DFT results

ωB97X-D3(BJ) predicts that gaseous IrI2⁺ (triplet, cation of: iridium diiodide) (remark: a ground state's spin is unsure) has a distance from the iridium centre to a ligand iodine atom of 2.397 Å and a ∠I–Ir–I of 97 °.